DFT results

[DD-PBE0 on HSE06 geometries] GaN (gallium nitride), complex formed by Cd substituting for Ga and Mn substituting for Ga, charge -1, spin 2, about Cs symmetry, nucleus: Cd with 4 N at 2.17 to 2.22 Å, part of the defect, 3.1 Å from the atom with the most spin (remark: the isotropic part lacks core polarization): Fermi contact coupling constant of ¹¹¹Cd = -13.9 MHz, anisotropic ¹¹¹Cd hyperfine coupling constant b (A∥ = a + 2b) = 0.30 MHz